Calculated properties

Compound, Case, Theory, Remark, Result
a free-standing (111) film of 5 cation layers cut from monoclinic (P21/c) ZrO2, with 4 HF taken up on each face per 49 Å² cell, r2SCAN+rVV10, not checked against measurements, average bond length in cation layer 1 from the surface (averaged over both surfaces) 2.115 Å; average bond length in cation layer 2 from the surface (averaged over both surfaces) 2.144 Å; average bond length in cation layer 3 from the surface (averaged over both surfaces) 2.144 Å
a free-standing (111) film of 3 cation layers cut from monoclinic (P21/c) HfO2, "in-plane lattice relaxed, with areas as cut, bare", r2SCAN+rVV10, not checked against measurements, average bond length in cation layer 1 from the surface (averaged over both surfaces) 2.086 Å; average bond length in cation layer 2 from the surface (averaged over both surfaces) 2.103 Å
free-standing (001) slab of polar orthorhombic (Pca21) Hf0.5Zr0.5O2 with 6 cation layers, "each surface takes up 2 H2O per 26 Å² cell, polar direction c, Hf and Zr ordered in alternate layers, face polarities refer to the film as cut", r2SCAN+rVV10, "not checked against measurements; the film left that phase as it relaxed, and what it became depends on the search", average bond length d_avg in cation layer 1 counted from the face on the positive side of the polarization 2.125 Å; average bond length d_avg in cation layer 2 counted from the face on the positive side of the polarization 2.117 Å; average bond length d_avg in cation layer 3 counted from the face on the positive side of the polarization 2.119 Å; average bond length d_avg in cation layer 4 counted from the face on the positive side of the polarization 2.119 Å; average bond length d_avg in cation layer 5 counted from the face on the positive side of the polarization 2.118 Å; average bond length d_avg in cation layer 6 counted from the face on the positive side of the polarization 2.125 Å
"freestanding (-201)-oriented film of θ-phase Al2O3 (C2/m, 10 cation layers thick)", "11.8 x 2.9 x 5.6 Å reference cell for hkl, uncovered surfaces", r2SCAN+rVV10, not checked against measurements, average bond length in cation layer 1 from the surface (averaged over both surfaces) 1.828 Å; average bond length in cation layer 2 from the surface (averaged over both surfaces) 1.836 Å; average bond length in cation layer 3 from the surface (averaged over both surfaces) 1.847 Å; average bond length in cation layer 4 from the surface (averaged over both surfaces) 1.852 Å; average bond length in cation layer 5 from the surface (averaged over both surfaces) 1.849 Å
a free-standing (11-20) film of 3 cation layers cut from wurtzite (P63mc) AlN, bare, r2SCAN+rVV10, not checked against measurements, average bond length in cation layer 1 from the surface (averaged over both surfaces) 1.817 Å; average bond length in cation layer 2 from the surface (averaged over both surfaces) 1.886 Å
substrate-free film of 5 cation planes cut parallel to (210) from a halite-type MgO crystal (Fm-3m), adsorbate-free, r2SCAN+rVV10, not checked against measurements, average bond length in cation layer 1 from the surface (averaged over both surfaces) 2.047 Å; average bond length in cation layer 2 from the surface (averaged over both surfaces) 2.055 Å; average bond length in cation layer 3 from the surface (averaged over both surfaces) 2.097 Å